Calculated properties

| Crystal | Symmetry | System | Functional | Remark | Result |
|---|---|---|---|---|---|
| H2O2 adsorbed on the hydroxylated (0001) surface of wurtzite ZnO with 5.6 bridging OH per nm² | - | intact molecule, surface coverage 0.92 nm^-2 | r2SCAN+rVV10 | the slab has an unscreened polarization field; at best metastable, as a reacted form is lower in r2SCAN+rVV10; a bond of the surface opens | shortest bond length between an O atom of the adsorbate and an Zn atom of the surface 2.09 angstrom; shortest hydrogen-to-acceptor distance, O-H···O, with the H from the adsorbate 1.32 angstrom; largest change in d(O–H) from the free to the adsorbed molecule 0.154 angstrom; largest change in O-O bond length on adsorption 0.019 angstrom |
| N_O + F near the interface of amorphous Al2O3 on amorphous InGaZnO4 | - | in the amorphous InGaZnO4, 0.2 Å away from interface 1 | hybrid DFT (HSE06) | one site in one model; the glass itself may hold the carrier; includes a wider rearrangement of the stack; its depth differs with its charge; this method missed its lab check | thermodynamic transition level ε(+4/-1) relative to the valence band maximum of amorphous InGaZnO4 2.45 eV; thermodynamic transition level ε(+4/-2) relative to the valence band maximum of amorphous InGaZnO4 2.43 eV |
| bromine-doped γ-InSe, R3m, with Br substituting for 3.12% of the Se atoms (5.3×10²⁰ /cm³) | - | layered bulk crystal, neutral dopants repeated periodically, site touching 3 In in the upper half of its layer along z, lattice constants of the undoped crystal (r2SCAN+rVV10), site symmetry 3m, SOC excluded | TASK on r2SCAN+rVV10 geometries | not checked against measurements; another form is close in energy, and other methods may prefer it | change in VBM energy due to doping, with the host atom cores as reference -0.056 eV; retained spectral weight at the valence band maximum (VBM) 98 %; Br character of the VBM 0.6 %; EC(doped) − EC(undoped) with the host cores aligned -0.086 eV; retained spectral weight at the conduction band minimum (CBM) 98 %; Br contribution to the conduction band minimum 1.4 % |
| zinc-blende gallium arsenide | - | defect pair of an As-site vacancy and substitutional S on the As site, M_tot = 0 μ_B at q = 0, M_tot = 1 μ_B at q = -1 | DD-r2SCAN | the same atoms are lower as another defect; it has rearranged away from the named sites | trap level Et − Ev (0/−) 0.67 eV; trap depth Ec − Et (0/−) 0.68 eV |
| zircon (ZrSiO4) | - | defect pair of substitutional N on the O site and substitutional La on the Zr site, charge 0, spin 1, about Cs symmetry, nucleus: O with 1 Si at 1.58 Å, 1 Zr at 2.15 Å and 1 La at 2.47 Å, 2.67 Å from the atom with the most spin | DD-PBE0 on HSE06 geometries | the ground state is unsure | isotropic ¹⁷O hyperfine constant A_iso -0.76 MHz; axial component of the ¹⁷O hyperfine tensor, (A∥ − A_iso)/2 -1.76 MHz; ¹⁷O nuclear quadrupole coupling e²Qq/h -3.40 MHz; local spin population from Voronoi analysis 0.030 electrons |
| thermal ALD of MoSi2 by sequential Mo(C6H6)2, then SiHCl3, then H2 exposures on Mo/Si-terminated tetragonal-phase MoSi2(110) | - | doses: 10 Pa for 2 s then 100 Pa for 10 s then 100 Pa for 10 s, with 5 s purges | a mean-field microkinetic model on RPBE//rev-vdW-DF2 (worse than guessing on published processes) | this model missed its lab check; the model has no sink for the precursor's carbon, so any that stays limits growth; some by-products' volatility is assumed; no growth of MoSi2; that may be false, as this functional puts deposition too far uphill | net per-cycle Mo growth at 400 °C -0.13 atoms/nm²; net per-cycle Si growth at 400 °C -0.26 atoms/nm² |
| CoSi (cobalt monosilicide) | P213 | Br at a vacancy trap on the Co sublattice, Br adjacent to 7 Si and 6 Co | DFT (r2SCAN) | - | net Bader charge of bromine -0.77 e; Bader atomic volume of bromine 15.9 Å3 |
| amorphous In-Ga oxide (In:Ga = 1:1) | - | O atom (of a hydroxyl; neighbours In at 2.11 Å (which has 5 O), In at 2.12 Å (6 O); H at 0.973 Å; 0.97 Å from the defect) at interstitial H (charge +1; as a hydroxyl; nearest metals In at 2.7 Å, In at 2.7 Å, In at 2.8 Å, Ga at 3.0 Å and Ga at 3.4 Å) | LAK on r2SCAN geometries | such values missed their lab check; a learned potential made the glass; the sign means little, as η is near 1 | ¹⁷O QCC (C_Q) -5.74 MHz; EFG asymmetry parameter η 0.77 |
| second activated complex formed as water breaks the Si–O bond of Si(OSiH3)(OH)2-OSiH3 (a cluster mimicking SiO2) in an aqueous medium | - | 4 further explicit waters, in pure water, associative path; at this point: 2 H transfers | ωB97M-V/SMD//B3LYP-D4 | - | Wiberg index of the scissile Si–O bond to the leaving group 0.55; IAO charge on the central Si atom 1.86 e; leaving O atom charge (IAO) -1.03 e |
| 2H-tungsten diselenide | - | defect pair of a W-site vacancy and substitutional O on the Se site, 2H polytype, at the measured lattice, charge -3, Cs symmetry, local vibrational mode: the 3rd highest of 4 | DFT (r2SCAN) | may lie within the host's longitudinal optical band | KE(defect O)/KE(mode) 0.85; fraction of the mode's kinetic energy on a W atom 1.95 Å from the defect's O atom (larger fraction of 2 such atoms) 0.03; fraction of the mode's kinetic energy on a W atom 1.95 Å from the defect's O atom (smaller fraction of 2 such atoms) 0.03; vibration angle of the defect's O atom with respect to the c-axis 54 degrees |
| α-alumina | - | defect pair of substitutional Mg on the Al site and substitutional Ga on the Al site, charge -1, atom: Mg with 6 O at 1.94 to 2.09 Å, part of the defect | PBEsol ΔSCF on r2SCAN geometries | such values missed their lab check, which had only other elements; the frozen core may make Mg's shifts 10 to 20% too large | Mg 2p BE shift referenced to the magnesium-on-aluminum defect with charge -1 0.01 eV |
| an N vacancy with added H near the interface of Si3N4 on the polar faces of Al0.25Ga0.75N | - | 1.4 Å into the Al0.25Ga0.75N from interface 1, the metal face, (0001), of Al0.25Ga0.75N against Si3N4 | DFT (r2SCAN) | one site in one model; shallow levels aren't counted; the passivant doesn't stay bonded at the defect; its depth differs with its charge | stable charge state at the VBM of Al0.25Ga0.75N 2 e; equilibrium charge state with EF at the conduction band edge of Al0.25Ga0.75N 0.00 e |
| substitutional Ni on the Al sublattice at the Σ9 (221)/[1-10] STGB in CsCl-type RuAl | - | most open Al substitutional site, solute coverage 1/0.80 nm⁻² | DFT (r2SCAN) | not checked against measurements | segregation energy relative to a substitutional site in bulk RuAl (negative = favorable segregation) 0.15 eV |
| hydroxylated (101) surface of α-cristobalite SiO2, 4.9 OH nm⁻², all single silanols | - | reaction O-Co(MeCp)* + H2O → O-Co(OH)* + MeCpH (co-reactant's ligand exchange; following O-H* + Co(MeCp)2 → O-Co(MeCp)* + MeCpH; the grafted Co is bonded to one O and one OH of the surface), surface cell area 1.63 nm² | transition-state theory on r2SCAN+rVV10 | this method missed its lab check on barriers; a higher saddle may lie on the way; a spin crossing wasn't calculated; the products lie above the transition state; the reference surface relaxed to a lower form | log10(k/s⁻¹) from the adsorbed state at 300 °C 3.9; log10(k/s⁻¹) from the adsorbed state at 400 °C 5.3 |
| 2H-aluminum nitride | - | substitutional Sb on the N site, charge +2, spin 1, about Cs symmetry, nucleus: Al with 4 N at 1.84 to 1.95 Å and 1 Al at 2.58 Å, 4.68 Å from the atom with the most spin, mean of 2 alike | PBEsol on HSE06 geometries | - | local spin population from Voronoi analysis 0.012 electrons |
| C on Si's site near the interface of SiO2 on the polar faces of 4H-SiC (model 3) | - | 3.8 Å into the 4H-SiC from interface 2, the C face, (000-1), of 4H-SiC against SiO2, at a site bonded to 4 C | DFT (r2SCAN) | one site in one model; the same calculation in HSE06 missed its lab check | U_eff = E(q+1) + E(q−1) − 2E(q) at q = 0 3.84 eV |
| Ir(CH2CHCH2)(CH2CHCH) adsorbed on Al/Ir-terminated IrAl(110) precovered with 5.9 AlCl per nm² | - | 1.02 nm² cell | r2SCAN+rVV10//rev-vdW-DF2 | the same calculation in rev-vdW-DF2 missed its lab check on clean surfaces; the layer rearranges into a higher form than its reference, and a lower one may exist; an adsorbed state may be short-lived | formation energy, ΔE_form, using solid Ir, CH4 gas and H2 gas as references 8.44 eV; adsorption energy relative to that on the clean surface (positive = destabilized) 3.06 eV |
| amorphous ternary oxide containing gallium and zinc in a mole ratio of 1 to 5 | - | Zn atom (neighbours O at 1.89, 2.00, 2.01 and 2.14 Å; nearest metal Ga at 2.97 Å; 2.6 Å from the defect) at interstitial H (charge +1; as a hydroxyl; nearest metals Zn at 2.6 Å, Zn at 2.6 Å, Zn at 2.7 Å, Zn at 3.1 Å and Ga at 3.4 Å) | HSE06 on r2SCAN geometries | such values missed their lab check; a learned potential made the glass; includes a lasting rearrangement of the glass; the sign means little, as η is near 1 | C_Q (e²qQ/h) of ⁶⁷Zn 22.5 MHz; EFG asymmetry parameter η 0.95 |
| amorphous In-Ga-Zn oxide (In:Ga:Zn = 3:2:1) | - | In atom (bonded to 6 O at 2.12 to 2.40 Å), defect-free, quenched sample 3 | DFT (r2SCAN) | such values missed their lab check, which had only other elements; a learned potential made the glass | quadrupole coupling constant C_Q of ¹¹⁵In 159 MHz; EFG asymmetry parameter η 0.50 |
| stibnite antimony trisulfide | - | substitutional Nb on the Sb site, Wyckoff position 4c, coordinated by 5 S at an average distance of 2.70 Å | DD-RSH-CAM | a charge may not be stable; a further charge may be stable; the carriers may be the host's own | lowest thermodynamically stable charge state -4 e |
| added Co atom in a-Na2Si2O5 | - | total cell charge +3, mean over cells of the lowest-energy site | DFT (r2SCAN) | this method missed its lab check; a learned potential made the glass | NN distance around Co 1.81 angstrom |
| amorphous phase of In-Ga-Zn-O with 10:1:1 cation stoichiometry | - | O atom (bonded to 2 In and 1 Ga; 3.33 Å from the defect) at an O vacancy (charge 0; the missing O was bonded to 2 In and 1 Ga; nearest metals In at 1.7 Å, Ga at 1.8 Å, In at 2.6 Å, Zn at 3.7 Å and Ga at 3.8 Å) | LAK on r2SCAN geometries | such values missed their lab check; a learned potential made the glass | ¹⁷O QCC (C_Q) 4.61 MHz |
| c-silicon | - | defect pair of a substitutional Se impurity and a substitutional Au impurity, charge +2, spin 1/2, about Cs symmetry, nucleus: Si with 3 Si at 2.32 to 2.38 Å and 1 Au at 2.43 Å, 4.04 Å from the atom with the most spin, mean of 2 alike | DD-PBE0 on HSE06 geometries | - | local spin population from Voronoi analysis 0.071 electrons |
| RuCp2 adsorbed on Ru(0001) precovered with 7.5 CO per nm² | - | 1.59 nm² surface supercell | optB88-vdW//rev-vdW-DF2 | the same calculation in rev-vdW-DF2 missed its lab check on clean surfaces | surface binding energy of the adsorbate, Eb (negative if bound) -1.41 eV; adsorption energy relative to that on the clean surface (positive = destabilized) -0.35 eV |
| bare (0001)-oriented slab of hexagonal La2O3 | - | C atom (bonded to 3 H and O) of intact adsorbed MeOH, 0.83 nm⁻² coverage | r2SCAN ΔSCF on r2SCAN+rVV10 geometries | its lab check passed, but had no case like this; at best metastable, as a reacted form is lower; a little less sure, as it converged slowly | C 1s core ionization energy (relative to the vacuum level of the surface with no adsorbate, calibrated using one experimental peak) 291.14 eV |
| conversion of adsorbed Mo((CH3)3CN)2(N(CH3)2)2 into Mo(CH3C(CH2)(CH3)N)((CH3)3CN)(N(CH3)2)2 and an H atom, both adsorbed, on molybdenum (321) precovered by 5.4 Si atoms per square nanometre | - | 1.67 nm² surface supercell | RPBE//rev-vdW-DF2 | - | transition-state energy referenced to the vapor-phase reactant 1.16 eV |
| CCHCHCHC/Ir(100) adsorption system | - | - | RPBE//rev-vdW-DF2 | the same calculation in rev-vdW-DF2 missed its lab check | reaction energy of formation from gaseous CH4 and gaseous H2 6.08 eV |
| amorphous phase of In-Ga-Zn-O with 5:1:3 cation stoichiometry | - | hydroxyl's H at interstitial H (charge +1) | HSE06 on r2SCAN geometries | such values missed their lab check, which had only other elements; a learned potential made the glass; some sites aren't minima in HSE06; some sites include a lasting rearrangement of the glass | magnitude of the ²H NQCC C_Q, 25-site average 0.221 MHz; ²H C_Q magnitude (min. of 25 sites) 0.111 MHz; largest absolute ²H quadrupole coupling constant C_Q among 25 sites 0.303 MHz; standard deviation (1σ) of the magnitude of the ²H quadrupolar coupling constant C_Q over 25 sites 0.048 MHz; arithmetic mean of the ²H C_Q magnitudes at the 8 sites where the O carrying the H is bound to 2 In and 1 Zn 0.243 MHz; mean absolute value of C_Q(H-2) over the 7 sites where its O neighbour is bonded to 3 In 0.205 MHz |
| bare Al(111) | - | N atom (in H3N2; bonded to H and N, and to 2 Al of the surface) of the adsorbed product of the step N2H4 → NHNH2* + H* (N2H4 dissociates at a bond to H), coverage 0.91 per nm² | r2SCAN ΔSCF on r2SCAN+rVV10 geometries | its lab check passed, but had no case like this; the product may have lower forms | N 1s binding energy (referenced to the Fermi level, calibrated to one measured line) 399.95 eV |
| amorphous ternary oxide containing indium and zinc in a mole ratio of 1 to 2 | - | Zn atom (bonded to 3 O; to 4 O without the defect; 3.38 Å from the defect) at an O vacancy holding one H (charge -1; as H on metal; the missing O was bonded to 4 Zn; nearest metals Zn at 1.7 Å, Zn at 1.8 Å, Zn at 2.3 Å, Zn at 3.2 Å and Zn at 3.4 Å) | LAK on r2SCAN geometries | such values missed their lab check; a learned potential made the glass; it may ionize in a larger cell; metals trap two of the electrons, and in HSE06 such forms are almost never as stable as charge +1; includes a lasting rearrangement of the glass | C_Q (e²qQ/h) of ⁶⁷Zn 46.0 MHz |
| uncovered (100) face of Si0.5Ge0.5, reconstructed into asymmetric dimers with primitive (2×2) periodicity | - | O atom (bonded to H and C) of intact adsorbed HCOOH, 0.82 nm⁻² coverage | PBEsol ΔSCF on r2SCAN+rVV10 geometries | not checked against measurements; one random arrangement of the alloy; less sure, as electrons probably drifted into a level that the hole pulls down | O 1s BE shift (ref. O bound to H and C in HCOOH gas) -2.02 eV |
| amorphous phase of In-Ga-Zn-O with 2:3:1 cation stoichiometry | - | O atom (bonded to 1 In, 1 Ga and 1 Zn; 3.99 Å from the defect) at an O vacancy (charge +2; the missing O was bonded to 2 In and 1 Ga; nearest metals In at 1.7 Å, Ga at 2.1 Å, In at 2.5 Å, Ga at 2.8 Å and Zn at 3.0 Å) | HSE06 on r2SCAN geometries | such values missed their lab check; a learned potential made the glass; includes a lasting rearrangement of the glass | ¹⁷O QCC (C_Q) -5.42 MHz |